Calculations on a neutral Mg-site vacancy in MgScS₂ [#166] (28 atoms per supercell) with LDA yield a density of states N(E) averaged over approximately EF ± 0.4 eV of 0.411 states/eV per atom.
Calculations on a Mg dopant on a Fe site (site 1 of 3) in FeGa [#166] (1 of 13 replaced) with GGA-PBEsol yield a density of states N(E) averaged over approximately EF ± 0.4 eV of 0.710 states/eV per atom, a spin polarization ratio near the Fermi energy of -41.39 %, a M_tot per cell of 22.1 Bohr magnetons and a max. atomic spin moment ms of 2.085 Bohr magnetons.
Calculations on a Sn dopant on a Pd site in CsCl-type MnPd (1 of 16 replaced) with GGA-PBEsol (remark: not the ground state) yield a density of states N(E) averaged over approximately EF ± 0.4 eV of 0.600 states/eV per atom, a spin polarization ratio near the Fermi energy of -43.20 %, a M_tot per cell of 68.88 Bohr magnetons and a max. atomic spin moment ms of 3.968 Bohr magnetons.
Calculations on Pt₄SSe₇ [#156] with r2SCAN+D3(BJ) yield a density of states N(E) averaged over approximately EF ± 0.4 eV of 0.181 states/eV per atom.
Calculations on Au substituting for Cu (site 1 of 3) in Ca3Cu4 [R-3] (1 in 16) with r²SCAN yield a density of states N(E) averaged over approximately EF ± 0.4 eV of 0.432 states/eV per atom.
With r²SCAN, we obtain for an As dopant on a Ge site in BaRh₃Ge₂ [#191] (1 of 12 replaced) a density of states N(E) averaged over approximately EF ± 0.4 eV of 0.330 states/eV per atom.
Calculations on Hf₃Ir₅B₂ [#127] with TM yield a density of states N(E) averaged over approximately EF ± 0.4 eV of 0.318 states/eV per atom.
Calculations on Ca₂Pt₃NiSi₄ [#115] with r2SCAN+SOC yield a density of states N(E) averaged over approximately EF ± 0.4 eV of 0.452 states/eV per atom.